First-principles data

We ran r2SCAN on La2CuSn (P21/m) and found that its elastic constant (C11) is 92.1 GPa, its elastic constant (C12) is 31.2 GPa, its elastic constant (C13) is 36.8 GPa, its elastic constant (C22) is 92.0 GPa, its elastic constant (C23) is 40.1 GPa and its elastic constant (C33) is 72.9 GPa. We ran r2SCAN+rVV10 on Pt2Bi3Sb (P2_1) and found that its elastic constant (C46) is 0.2 GPa. When Ba2Cu2AlF12 (P-1) is calculated with r2SCAN, the elastic constant (C45) is -3.6 GPa, the elastic constant (C46) is 0.1 GPa and the elastic constant (C56) is -1.8 GPa. We ran r2SCAN on ScIn3S6 (R3) and found that its elastic constant (C11) is 132 GPa, its elastic constant (C12) is 71.7 GPa, its elastic constant (C13) is 58.0 GPa, its elastic constant (C33) is 122 GPa, its elastic constant (C44) is 26.8 GPa and its elastic constant (C14) is 1.2 GPa. We ran r2SCAN on Sr2Pt6SiSb (C2/m) and found that its elastic constant (C46) is -12.8 GPa. We ran r2SCAN on ZnNbO3F (C2/m) and found that its elastic constant (C44) is 37.8 GPa, its elastic constant (C55) is 32.3 GPa, its elastic constant (C66) is 15.0 GPa, its elastic constant (C15) is 10.5 GPa, its elastic constant (C25) is -3.1 GPa and its elastic constant (C35) is -5.1 GPa. We ran r2SCAN on Ru2CuAl3 (Cmmm) and found that its elastic constant (C44) is 135 GPa, its elastic constant (C55) is 132 GPa and its elastic constant (C66) is 84.6 GPa. We ran r2SCAN+rVV10 on CsAu3S2 (P-3m1) and found that its elastic constant (C11) is 31.4 GPa, its elastic constant (C12) is 16.0 GPa, its elastic constant (C13) is 14.2 GPa, its elastic constant (C33) is 19.5 GPa, its elastic constant (C44) is 11.4 GPa and its elastic constant (C14) is -4.4 GPa. We ran r2SCAN on TiTaNb3 (C2/m) and found that its elastic constant (C11) is 236 GPa, its elastic constant (C12) is 137 GPa, its elastic constant (C13) is 134 GPa, its elastic constant (C22) is 223 GPa, its elastic constant (C23) is 138 GPa and its elastic constant (C33) is 224 GPa. When CaRh2Sn2 (P4/nmm) is calculated with r2SCAN, the elastic constant (C11) is 133 GPa, the elastic constant (C12) is 82.8 GPa, the elastic constant (C13) is 95.9 GPa, the elastic constant (C33) is 144 GPa, the elastic constant (C44) is 22.6 GPa and the elastic constant (C66) is 38.1 GPa. We ran r2SCAN on Sr2Ni9Ga (Cmmm) and found that its elastic constant (C11) is 181 GPa, its elastic constant (C12) is 79.3 GPa, its elastic constant (C13) is 94.2 GPa, its elastic constant (C22) is 182 GPa, its elastic constant (C23) is 85.3 GPa and its elastic constant (C33) is 243 GPa. We ran r2SCAN+rVV10 on C8H5FO4 (P2_1/m) and found that its elastic constant (C44) is 0.9 GPa, its elastic constant (C55) is 8.0 GPa, its elastic constant (C66) is 2.4 GPa, its elastic constant (C15) is 0.6 GPa, its elastic constant (C25) is -2.4 GPa and its elastic constant (C35) is -4.6 GPa. We ran r2SCAN+U on BiVSbO6 (C2/c) and found that its elastic constant (C44) is 70.5 GPa, its elastic constant (C55) is 72.4 GPa, its elastic constant (C66) is 83.1 GPa, its elastic constant (C15) is -25.3 GPa, its elastic constant (C25) is 25.6 GPa and its elastic constant (C35) is 4.8 GPa. We ran r2SCAN on Hf4GaGe (I422) and found that its elastic constant (C11) is 236 GPa, its elastic constant (C12) is 83.6 GPa, its elastic constant (C13) is 76.6 GPa, its elastic constant (C33) is 261 GPa, its elastic constant (C44) is 109 GPa and its elastic constant (C66) is 78.5 GPa. We ran r2SCAN on Ca2Pt4GaSi3 (P-4m2) and found that its elastic constant (C11) is 184 GPa, its elastic constant (C12) is 79.2 GPa, its elastic constant (C13) is 127 GPa, its elastic constant (C33) is 198 GPa, its elastic constant (C44) is 52.2 GPa and its elastic constant (C66) is 1.1 GPa. We ran r2SCAN on K2Zn2Si8O19 (C2) and found that its elastic constant (C11) is 95.3 GPa, its elastic constant (C12) is 3.1 GPa, its elastic constant (C13) is 32.2 GPa, its elastic constant (C22) is 83.6 GPa, its elastic constant (C23) is 44.4 GPa and its elastic constant (C33) is 160 GPa.